Computed values

At the r2SCAN level, CsKIn2O2 (Cm) shows a hole conductivity effective mass (directional harmonic mean) of 1.151 mₑ. According to HSE06, Sr3ZnSb2O9 (P-3m1) has a unit-cell edge length a of 5.654 Å, a lattice parameter c of 6.975 Å, a theoretical density of 6.155 g/cm3 and a ⟨d_NN⟩ of 2.125 Å.